crystal & case & theory & remark & result \\
\hline
polar orthorhombic (Pca21) Hf$_{0.5}$Zr$_{0.5}$O$_{2}$ with Ti on 9.38% of the cation sites & no applied stress, one SQS realization with cell contents Zr$_{15}$Hf$_{14}$Ti$_{3}$O$_{64}$ & LDA & not checked against measurements & B$_{H}$ 203 GPa; shear modulus G (VRH) 109 GPa \\
one Pt atom adsorbed on the (0001) face of Ru whose fcc hollows are saturated with H & any adsorbate–surface reaction included & PBEsol & the same calculation in r2SCAN+rVV10 missed its lab check; it reacts with the surface, and a lower structure may well be missing; the program warned about an electronic state & energy required to remove the adatom from the surface to vacuum as a free atom 4.83 eV \\
gaseous [LaF3]2 & - & PBE0-D3(BJ) & - & total dipole moment 0.00 D; energy of the highest occupied molecular orbital -10.27 eV; calculated HOMO–LUMO gap 8.79 eV; zero-point energy (ZPE) 25.6 kJ/mol; S°_298 475 J/(mol K); strongest infrared absorption peak, harmonic wavenumber 514 cm-1 \\
gaseous GaMe(hfac) & name: (hexafluoroacetylacetonato)(methyl)gallium & B2GP-PLYP-D3(BJ)//ωB97X-D3(BJ) & not checked against measurements & vertical IE 7.05 eV; first adiabatic ionization energy 6.63 eV; vertical EA 0.79 eV \\